{"formula": "orthorhombic nickel tin telluride NiSnTe", "sg": "Pmn21, #31", "case": "119Sn Mössbauer spectrum", "xc": "r2SCAN", "isomer shift against CaSnO3 or SnO2 (Sn) [mm/s]": 2.28, "quadrupole splitting (Sn) [mm/s]": -1.38, "field gradient Vzz (Sn) [×10²¹ V/m²]": 15.9, "field gradient's asymmetry (Sn)": 0.55}
{"formula": "trigonal potassium indium uranium chloride KInUCl6", "sg": "P-31c, #163", "xc": "r2SCAN+U", "energy above hull [meV/atom]": 73, "density [g/cm³]": 3.20}